Calculated properties

## YCoF6 in #148, in the unit cell of InCoF6
DFT (r2SCAN) results
remark: doubtful: the run may have ended in a false, metastable or unconverged electronic or spin state; without LO-TO splitting
maximum zone-center phonon frequency (no LO-TO splitting): 597 cm^-1

## CaLaAuNi in #38
DFT-LDA results
V/N: 22.7 Å^3/atom